First-principles data

Calculations on a surface Co atom (bonded to H and 9 Co, and to O of the adsorbate; 0.1 Å above the adsorbate-free surface's top heavy atom) beside the adsorbed product of the step H2O → OH* + H* (H2O dissociates at a bond to H) on pristine Co(0001) (θ = 1.19 nm⁻²) with RPBE ΔSCF on r²SCAN+rVV10 geometries (remark: its calibration, in a metal, may not carry over; the product may have lower forms; about the mean of a spin-split line) yield a binding energy of the Co 2p3/2 photoemission line (zero at the Fermi level, calibrated using one measured line) of 778.13 eV.